{"formula": "Zn₂GaTe₄", "sg": "I4̄2m", "xc": "r2SCAN+rVV10", "V_zz at the Zn nucleus [×10²¹ V/m²]": 0.10, "η_Q(Zn)": 0.00, "Zn quadrupolar coupling constant C_Q (absolute value) [MHz]": 0.299, "Zn NQR frequency ν_NQR (highest line) [MHz]": 0.090, "V_zz at the Ga nucleus [×10²¹ V/m²]": 0.50, "η_Q(Ga)": 0.00}
{"formula": "LiRhSn₄", "sg": "I4/mcm", "xc": "DFT-r2SCAN", "V_zz at the Sn nucleus [×10²¹ V/m²]": -7.75, "η_Q(Sn)": 0.66}